With r²SCAN, we obtain for ScNiCu4 in F-43m, #216 a mean Bader basin volume (Sc) of 10.4 Å³, a mean Bader basin volume (Ni) of 15.1 Å³ and a mean Bader basin volume (Cu) of 13.0 Å³.
Calculations on V2CoPd6 in Fmmm, #69 with r²SCAN yield a mean Bader basin volume (V) of 9.8 Å³, a mean Bader basin volume (Co) of 11.4 Å³ and a mean Bader basin volume (Pd) of 16.2 Å³.
Calculations on CuSc2Se4 in Fd-3m, #227 with r²SCAN yield a mean Bader basin volume (Cu) of 15.1 Å³, a mean Bader basin volume (Sc) of 10.6 Å³ and a mean Bader basin volume (Se) of 31.2 Å³.
With r²SCAN, we obtain for NiPdZnGa in F-43m, #216 a mean Bader basin volume (Ni) of 12.5 Å³, a mean Bader basin volume (Pd) of 16.5 Å³, a mean Bader basin volume (Zn) of 11.1 Å³ and a mean Bader basin volume (Ga) of 12.1 Å³.